Computed values

We ran DFT-r2SCAN on Zr3RuRh2 (P4/mmm) and found that its lattice constant a is 3.254 Å and its cell length c is 9.932 Å.
When the (100) surface of Sr2Ag2In (P4/mbm) (8.1 Å film) is calculated with HISS, the computed E_g is 0.00 eV.
We ran GW (G0W0 from r2SCAN) on AgCdLiS4Si (I-4) and found that its strong-absorption edge at α = 10 × 10⁴ cm⁻¹ is 4.260 eV, its reflectivity at 589 nm is 15.38 %, its index of refraction at 589 nm is 2.291, its optical extinction coefficient at a wavelength of 589 nm is 0.000, its index of refraction at 193 nm is 2.444 and its optical extinction coefficient at a wavelength of 193 nm is 1.249.
We ran HISS on Ni2Pd13 (P-1) and found that its magnetic moment per atom is 0.50 μB/atom.